Calculated properties

Crystal  System  Functional  Sulfur–hydrogen bond length for the most positive hydrogen [angstrom]  Vibrational ZPE [kJ mol⁻¹]
singly charged HS2O3 anion in the aqueous phase  singlet, protonated at S; ligand, in any protonation state: thiosulfate  B3LYP-D4/C-PCM with no outer waters  1.351  57.0